DFT results

## HZO (Pc, no. 7), complex formed by a fluorine atom occupying an oxygen lattice site and a nitrogen atom occupying an oxygen lattice site, polar orthorhombic phase, Hf and Zr in alternate (001) planes, charge -1, spin 1/2, on the O site with 1 Hf and 2 Zr at a mean 2.11 Å and the O site with 2 Hf and 2 Zr at a mean 2.19 Å, about C1 symmetry, nucleus: O with 2 Zr at 2.01 to 2.20 Å and 1 Hf at 2.08 Å, 2.2 Å from the atom with the most spin
r²SCAN on HSE06 geometries results
remark: in a test radical the isotropic part was over 25% off the all-electron value
isotropic ¹⁷O hyperfine constant A$_{iso}$: -8.99 MHz
¹⁷O anisotropic hfi parameter (A∥ − a)/2: -3.48 MHz

## α-AlF$_{3}$(01$\bar{1}$2) at the pentacoordinated surface site, ligand transfer F* + Hacac → acac* + HF, which hands acac to a top Al atom (originally bonded to 5 F), 1.92 nm² cell
ωB97M-V//r²SCAN+rVV10 results
remark: not checked against measurements
adsorption energy before reaction (negative if bound): -2.38 eV
ΔE$_{r}$ from isolated reactants to desorbed products: -1.32 eV